Formula & Symmetry & Method & Density [g/cm³] & Mean distance to the nearest neighbour [Å] & Lattice constant a [Å] & Lattice constant b [Å] & Lattice constant c [Å] & Β of the conventional cell [°] & observed \\
\hline
La$_2$O$_3$ (lanthana) & C2/m, monoclinic & PBEsol & 6.778 & 2.418 & 6.767 & 3.905 & 6.041 & 90.03 & La2O3 (hexagonal, P-3m1): density = 6.57 g/cm³ (theoretical density) \\